DFT results

r2SCAN predicts that TiRuCo2Si8 in P2/m (at 4 GPa) has an average DOS within approximately ±0.4 eV of the Fermi level of 0.320 states/eV per atom.
GFN1-xTB (tight binding) predicts that Se8SiTi3 in #12 (-2.4% biaxial strain parallel to (100), zero out-of-plane strain) has an average DOS within approximately ±0.4 eV of the Fermi level of 1.115 states/eV per atom, an E_strain of 13.10 meV atom⁻¹ and a direction-averaged in-plane stress σ_ip (positive for tension) of -5.026 GPa.
vdW-DF-C09 predicts that CuSe in Cmcm has an average DOS within approximately ±0.4 eV of the Fermi level of 0.392 states/eV per atom.
r²SCAN+rVV10 gives Ti2V2S7Se in Pm an average DOS within approximately ±0.4 eV of the Fermi level of 0.231 states/eV per atom, a spin polarisation near the Fermi level of -10.96 % and a highest spin moment of any atom of 1.021 Bohr magnetons.
rVV10 predicts that Pt2S8SnW in #8 (remark: doubtful: the average over energy may be far from the value at the Fermi level itself, and can even change the other way) has an average DOS within approximately ±0.4 eV of the Fermi level of 0.275 states/eV per atom.
r2SCAN predicts that WTiO4 in Pmn21 (+2% biaxial strain in the (001) plane) has an average DOS within approximately ±0.4 eV of the Fermi level of 0.432 states/eV per atom, an E_strain of 7.517 meV atom⁻¹ and a direction-averaged in-plane stress σ_ip (positive for tension) of 5.700 GPa.
PBE gives CoNi3Si8 in Cmmm (+3% uniaxial strain along [010]) an average DOS within approximately ±0.4 eV of the Fermi level of 0.207 states/eV per atom.
PBE gives monoclinic triiron tetraselenide (spin-paired calculation) an average DOS within approximately ±0.4 eV of the Fermi level of 1.022 states/eV per atom and a total energy with respect to the ferromagnetically initialised solution of 55.13 meV per Fe atom.
SCAN predicts that Ni4S5Sb3 in #146 has an average DOS within approximately ±0.4 eV of the Fermi level of 0.518 states/eV per atom.
PBE gives Co4S5F3 in Imm2 an average DOS within approximately ±0.4 eV of the Fermi level of 0.642 states/eV per atom, a spin polarisation near the Fermi level of 3.28 % and a highest spin moment of any atom of 1.418 Bohr magnetons.
PBE predicts that Zr4Ti2NbMoSi8 in Cm (-2.4% uniaxial strain along [010], other dimensions held) has an average DOS within approximately ±0.4 eV of the Fermi level of 0.474 states/eV per atom, an E_strain of 7.952 meV atom⁻¹ and a uniaxial stress (+ tensile, − compressive) of -6.492 GPa.
PBE predicts that FeMnPdPt in #99 (same cell size and shape as MnFePtNi) has an average DOS within approximately ±0.4 eV of the Fermi level of 0.876 states/eV per atom and a highest spin moment of any atom of 3.572 Bohr magnetons.
PBE gives CoCu2Ni4Pt in #156 (5 GPa) an average DOS within approximately ±0.4 eV of the Fermi level of 1.165 states/eV per atom, a spin polarisation near the Fermi level of -63.03 % and a highest spin moment of any atom of 1.707 Bohr magnetons.
PBEsol gives AgCoCuPd in #156 (under biaxial strain of +0.8% in the (0001) plane) an average DOS within approximately ±0.4 eV of the Fermi level of 0.819 states/eV per atom, a spin polarisation near the Fermi level of -58.66 %, a highest spin moment of any atom of 1.811 Bohr magnetons, an E_strain of 1.178 meV atom⁻¹ and a direction-averaged in-plane stress σ_ip (positive for tension) of 1.635 GPa.
PBE predicts that Pd3NiSi8 in Pmmm has an average DOS within approximately ±0.4 eV of the Fermi level of 0.322 states/eV per atom.
PBEsol gives Co7NiSi8 in #146 (+1.5% biaxial strain parallel to (0001), zero out-of-plane strain) an average DOS within approximately ±0.4 eV of the Fermi level of 0.323 states/eV per atom, an E_strain of 7.871 meV atom⁻¹ and a direction-averaged in-plane stress σ_ip (positive for tension) of 7.750 GPa.
PBE+D3(BJ) predicts that Sn2SSe3 in P-6m2 (on the lattice of W2SSe3) (remark: doubtful) has an average DOS within approximately ±0.4 eV of the Fermi level of 0.591 states/eV per atom.
PBE gives MoNbSe8W2 in #156 an average DOS within approximately ±0.4 eV of the Fermi level of 0.214 states/eV per atom.
LAK gives Na2S6TeV3 in #189 ([0001]–[1-100] shear strain: +2.25%) an average DOS within approximately ±0.4 eV of the Fermi level of 0.418 states/eV per atom.
LAK gives Cr3MoO8 in #10 ([001] axis strained uniaxially by -2.4%) an average DOS within approximately ±0.4 eV of the Fermi level of 0.271 states/eV per atom, a spin polarisation near the Fermi level of 78.84 % and a highest spin moment of any atom of 2.561 Bohr magnetons.
revPBE gives Ta3VS10 in P4mm an average DOS within approximately ±0.4 eV of the Fermi level of 0.453 states/eV per atom, a spin polarisation near the Fermi level of 25.06 % and a highest spin moment of any atom of 0.925 Bohr magnetons.
PBE+D3(BJ) gives Sn2S3Se in P-3m1 (on the lattice of Mo2S3Se) an average DOS within approximately ±0.4 eV of the Fermi level of 0.481 states/eV per atom.
PBEsol predicts that Mo5N8W3 in #8 (under biaxial strain of +2% in the (001) plane) has an average DOS within approximately ±0.4 eV of the Fermi level of 0.377 states/eV per atom, an E_strain of 12.88 meV atom⁻¹ and a direction-averaged in-plane stress σ_ip (positive for tension) of 10.31 GPa.
LDA predicts that Hf5NbN6 in P-3m1 (+1% biaxial strain in the (0001) plane) has an average DOS within approximately ±0.4 eV of the Fermi level of 0.307 states/eV per atom, an E_strain of 3.523 meV atom⁻¹ and a direction-averaged in-plane stress σ_ip (positive for tension) of 4.838 GPa.